We ran DFT (PBEsol) on TaNbBi2 (space group Imm2) and found that its mass per unit volume is 12.85 g/cm³, its mean NN distance is 2.850 Å, its lattice parameter a is 3.774 Å, its lattice parameter b is 3.832 Å, its c is 12.37 Å and its ⟨d⟩ from the Bi site to its 6 NNs is 2.856 Å.

When SbBP2 (space group P-3m1) is calculated with PBE+D3(BJ), the mass per unit volume is 4.787 g/cm³, the mean NN distance is 2.108 Å, the lattice parameter a is 3.202 Å, the c is 15.20 Å and the average first-shell bond length around the Sb site is 2.344 Å.

When β-tin Ge (space group I41/amd) is calculated with DFT (PBE), the mass per unit volume is 6.256 g/cm³, the mean NN distance is 2.693 Å, the lattice parameter a is 5.192 Å, the c is 2.861 Å and the ⟨d⟩ from the Ge site to its 6 NNs is 2.749 Å. Experiment gives Ge (Fd-3m) a density of 5.33 g/cm³ (300 K).

When V4C (space group Pm-3m) is calculated with DFT (PBE), the mass per unit volume is 5.699 g/cm³, the mean NN distance is 2.153 Å, the lattice parameter a is 3.976 Å and the ⟨d⟩ from the C site to its 6 NNs is 1.988 Å.

When TiMoS2Se2 (space group Pm) is calculated with PBE+D3(BJ), the mass per unit volume is 5.432 g/cm³, the mean NN distance is 2.448 Å, the lattice parameter a is 5.740 Å, the lattice parameter b is 3.259 Å, the c is 6.297 Å and the conventional-cell β is 108.3 deg.

When InFeCrO4 (space group R3m) is calculated with DFT (PBE), the mass per unit volume is 5.557 g/cm³, the mean NN distance is 2.011 Å, the lattice parameter a is 3.383 Å, the c is 25.93 Å and the ⟨d⟩ from the In site to its 6 NNs is 2.233 Å.

When GeSSe (space group Pc) is calculated with DFT (LDA), the mass per unit volume is 4.294 g/cm³, the mean NN distance is 2.269 Å, the lattice parameter a is 6.106 Å, the lattice parameter b is 7.744 Å, the c is 6.129 Å and the conventional-cell β is 101.4 deg. Experimentally, GeSSe (β) has a density of 3.6 g/cm³ (after shock compression).

We ran DFT (LDA) on cubic perovskite PbSnO3 (space group Pm-3m) and found that its mass per unit volume is 9.431 g/cm³, its lattice parameter a is 4.038 Å and its ⟨d⟩ from the Sn site to its 6 NNs is 2.019 Å. In experiments on PbSnO3 (phase not stated), the density is 8.1 g/cm³.

We ran DFT (r2SCAN) on Laves phase CsBi2 and found that its mass per unit volume is 7.810 g/cm³, its mean NN distance is 3.659 Å, its lattice parameter a is 9.786 Å and its ⟨d⟩ from the Cs site to its 16 NNs is 4.102 Å. Measurements on it find a = 9.746 Å (C15).

We ran DFT (PBEsol) on LaScSi2O7 (space group C2) and found that its mass per unit volume is 4.170 g/cm³, its mean NN distance is 1.744 Å, its lattice parameter a is 6.931 Å, its lattice parameter b is 8.782 Å, its c is 4.681 Å and its conventional-cell β is 100.2 deg.

When KFeHf2O6 (space group Amm2) is calculated with DFT (PBEsol), the mass per unit volume is 6.707 g/cm³, the mean NN distance is 2.062 Å, the lattice parameter a is 8.098 Å, the lattice parameter b is 5.635 Å, the c is 5.945 Å and the ⟨d⟩ from the Fe site to its 11 NNs is 2.664 Å.

We ran DFT (r2SCAN) on PtGeSb2TeSe4 (space group Cm) and found that its mass per unit volume is 6.765 g/cm³, its mean NN distance is 2.572 Å, its lattice parameter a is 12.36 Å, its lattice parameter b is 5.886 Å, its c is 8.732 Å and its conventional-cell β is 132.5 deg.

We ran DFT (PBEsol) on CuSbSe2 (space group P3m1) (remark: doubtful) and found that its mass per unit volume is 5.683 g/cm³ and its lattice parameter a is 3.984 Å.

We ran rev-vdW-DF2 on Cd2Si2As3I3 (space group Cm) and found that its mass per unit volume is 5.482 g/cm³, its mean NN distance is 2.683 Å, its lattice parameter a is 20.94 Å, its lattice parameter b is 3.833 Å, its c is 6.799 Å and its conventional-cell β is 100.3 deg.

When ScAl2B5As8 (space group Cm) is calculated with DFT (r2SCAN), the mass per unit volume is 4.531 g/cm³, the mean NN distance is 2.182 Å, the lattice parameter a is 12.41 Å, the lattice parameter b is 7.330 Å, the c is 6.524 Å and the conventional-cell β is 111.8 deg.

When Gd2TiAlO6 (space group P4/mmm) is calculated with DFT (PBEsol), the mass per unit volume is 7.414 g/cm³, the mean NN distance is 2.029 Å, the lattice parameter a is 5.345 Å, the c is 3.805 Å and the ⟨d⟩ from the Gd site to its 12 NNs is 2.679 Å.

When Mg2GeCoO4 (space group R3m) is calculated with DFT (PBE), the mass per unit volume is 4.824 g/cm³, the mean NN distance is 2.157 Å, the lattice parameter a is 3.062 Å, the c is 31.06 Å and the ⟨d⟩ from the Co site to its 6 NNs is 2.153 Å.

We ran DFT (PBEsol) on Mn4FeNiB4 (space group C2/m) and found that its mass per unit volume is 7.348 g/cm³, its mean NN distance is 1.964 Å, its lattice parameter a is 7.735 Å, its lattice parameter b is 3.044 Å, its c is 7.772 Å and its conventional-cell β is 111.2 deg.

When pyrochlore AgTaO3 (space group Fd-3m) ((110)-plane biaxial strain: -2.4%) is calculated with DFT (r2SCAN), the mass per unit volume is 8.135 g/cm³, the mean NN distance is 2.076 Å, the distance from oxygen to the closest atom in its first coordination shell is 1.945 Å, the longest O–neighbour distance in the first coordination sphere is 2.018 Å and the (110) out-of-plane strain is 2.145 %. Measurements on unstrained AgTaO3 (perovskite type) find a density of 9.244 g/cm³ (X-ray cell volume).

We ran DFT (PBEsol) on B2 ErZn (space group Pm-3m) (-2% axial strain in the [110] direction) and found that its mass per unit volume is 9.064 g/cm³, its mean NN distance is 3.007 Å, its distance from erbium to the closest atom in its first coordination shell is 3.007 Å, its longest Er–neighbour distance in the first coordination sphere is 3.044 Å and its mean ε_trans is 0.448 %.

We ran DFT (PBE) on KBiO2 (space group R-3m) and found that its mass per unit volume is 6.491 g/cm³, its mean NN distance is 2.542 Å, its lattice parameter a is 3.621 Å, its c is 18.93 Å and its ⟨d⟩ from the K site to its 6 NNs is 2.803 Å.

We ran DFT (PBEsol) on SiGeO4 (space group P1) and found that its mass per unit volume is 2.879 g/cm³ and its mean NN distance is 1.672 Å.

We ran PBE+D3(BJ) on Hg2PI (space group P3m1) and found that its mass per unit volume is 7.295 g/cm³, its mean NN distance is 2.616 Å, its lattice parameter a is 4.370 Å, its c is 7.695 Å and its average first-shell bond length around the Hg site is 2.508 Å.

We ran DFT (PBEsol) on Mg3P2 (space group P-3m1) and found that its mass per unit volume is 2.330 g/cm³, its mean NN distance is 2.579 Å, its lattice parameter a is 4.137 Å, its c is 6.485 Å and its ⟨d⟩ from the P site to its 7 NNs is 2.672 Å. Experimentally, Mg3P2 (Ia-3) has a density of 2.05 g/cm³.

When SrSnP (space group P-6m2) is calculated with DFT (PBE), the mass per unit volume is 4.611 g/cm³, the mean NN distance is 2.999 Å, the lattice parameter a is 4.755 Å, the c is 4.364 Å and the ⟨d⟩ from the Sn site to its 3 NNs is 2.746 Å.

We ran DFT (PBEsol) on PbSi3C2Ge2 (space group P3m1) and found that its mass per unit volume is 5.432 g/cm³, its mean NN distance is 2.161 Å, its lattice parameter a is 3.645 Å, its c is 12.24 Å and its ⟨d⟩ from the Pb site to its 4 NNs is 2.279 Å.

When Ba2ZrPbO6 (space group P4/mmm) is calculated with DFT (PBE), the mass per unit volume is 7.052 g/cm³, the mean NN distance is 2.296 Å, the lattice parameter a is 6.053 Å, the c is 4.300 Å and the ⟨d⟩ from the Pb site to its 6 NNs is 2.176 Å.

When ordered GaAs0.25Sb0.75 (space group R3m) is calculated with DFT (PBEsol), the mass per unit volume is 5.509 g/cm³, the mean NN distance is 2.571 Å, the lattice parameter a is 4.249 Å, the c is 41.60 Å and the ⟨d⟩ from the Ga site to its 4 NNs is 2.602 Å.

We ran DFT (PBEsol) on NbAlN2 (space group P-6) and found that its mass per unit volume is 5.810 g/cm³, its mean NN distance is 1.975 Å, its lattice parameter a is 5.034 Å, its c is 5.779 Å and its average first-shell bond length around the Al site is 1.981 Å.

We ran DFT (PBEsol) on Ti4C3N (space group Pm-3m) ((001)-plane biaxial strain: +0.8%) and found that its mass per unit volume is 5.085 g/cm³, its mean NN distance is 2.128 Å, its distance from nitrogen to the closest atom in its first coordination shell is 2.128 Å, its longest N–neighbour distance in the first coordination sphere is 2.152 Å and its (001) out-of-plane strain is -0.346 %.

When FeNbS2Se2 (space group P-6m2) is calculated with rVV10, the mass per unit volume is 5.197 g/cm³, the mean NN distance is 2.472 Å, the lattice parameter a is 3.364 Å, the c is 12.09 Å and the ⟨d⟩ from the Nb site to its 6 NNs is 2.501 Å.

We ran DFT (r2SCAN) on ZnCd2F2Br4 (space group P4/mmm) and found that its mass per unit volume is 4.328 g/cm³, its mean NN distance is 2.351 Å, its lattice parameter a is 7.838 Å and its c is 8.091 Å.